Compound, Space group, Case, Functional, Remark, Result
α-quartz SiO2, P3221, "C on O's site next to C on Si's site, charge 0, C1 symmetry, local vibrational mode: the 3rd highest of 3, in a phonon gap", HSE06 at r2SCAN's lattice, "its lab check passed, but had no case like this", harmonic vibrational frequency 948 cm^-1
OH-terminated α-Al2O3(0001) with 15.3 bridging OH nm⁻², -, "band of the C-C stretch of CH bonded to two C and Hf (mixed with the bend of CH bonded to two C and Hf; the 2nd highest in wavenumber of 4 such; 2 modes per cell) at the reacting site after the step O-H* + Hf(MeCp)2Me(OMe) → O-Hf(MeCp)2(OMe)* + CH4, lateral cell size 1.4 nm²", rev-vdW-DF2, such values missed their lab check in r2SCAN+rVV10; the product may have lower forms, intensity-weighted mean harmonic frequency 1374 cm^-1
diamond cubic silicon, Fd-3m, "C-Pt pair (C_{Si}–Pt_{Si}), charge 0, C3v symmetry, local vibrational mode: the 2nd highest of 2", r²SCAN, "less sure, as it changed much in a smaller cell", harmonic vibrational frequency 538 cm^-1
"aminated monoclinic HfO2(001), with 3.8 bridging NH2 and 3.8 bridging OH per nm²", -, "band of the scissor of NH2 bonded to two Hf (4 modes per cell), lateral cell size 1.1 nm²", r2SCAN+rVV10, such values missed their lab check in r2SCAN+rVV10, intensity-weighted mean harmonic frequency 1561 cm^-1; harmonic wavenumber ν̃ of the deuterated analogue (D instead of H) 1150 cm^-1